Calculations on BaIrGa2 (space group #65) with SevenNet-0 (machine-learned potential) yield an arithmetic mean of the Voigt and Reuss shear moduli of 7.82 GPa, a Young's modulus (Voigt–Reuss–Hill average) of 22.43 GPa, a ΔE (vs. Cmcm phase) of 85.10 meV atom⁻¹, a Voigt-Reuss-Hill Poisson ratio ν_VRH of 0.433, an aggregate compressional wave velocity VP of 2.860 km s⁻¹ and a vt (polycrystal) of 0.982 km s⁻¹.